Calculated properties

Formula & Space group & Case & Functional & Calculated band gap [eV] \\
\hline
Ba$_{4}$SrO$_{5}$ & No. 87 & - & r2SCAN meta-GGA & 2.53 \\
AlSiS$_{3}$ & No. 162 & - & HSE06 hybrid DFT & 2.68 \\
Li$_{7}$TaO$_{6}$ & No. 146 & ε_[0001] = +1.2%, uniaxial & HSE06 hybrid DFT & 6.09 \\
γ-TiCu & - & under biaxial strain of +2.4% in the (100) plane & DFT (PBEsol) & 0.00 \\